Calculated properties

crystal, system, functional, remark, result
"AbbA BaaB-stacked GaSe-type In2SeTe bilayer, upper layer Se-In-In-Te and lower layer Te-In-In-Se from the bottom", "stacking listed bottom to top, anions in uppercase", HSE06 on r²SCAN+rVV10 geometries, not checked against measurements, valence band maximum at 0.09 of the way from Γ to M relative to the upper vacuum level -5.691 eV; layer-projected weight of the valence band maximum (VBM) on layer 1 from the bottom 50 %; layer-projected weight of the valence band maximum (VBM) on layer 2 from the bottom 50 %; energy of the conduction band bottom at the zone centre with the top-side vacuum level set to zero -4.099 eV; CBM weight on layer 1 from the bottom 50 %; CBM weight on layer 2 from the bottom 50 %
gas-phase dissociation AlMe(acac) → AlMe + acac, acac: acetylacetonato, CCSD(T)//ωB97X-D3(BJ), not checked against measurements, ΔE_diss(0 K) 4.01 eV